At the HSE06+D3(BJ) level, Nb₂SSeTe₂ (space group P3m1, #156) (P3m1 ordering, 31% unlike pairs) shows a DOS near EF (about ±0.4 eV) of 0.606 states/eV per atom.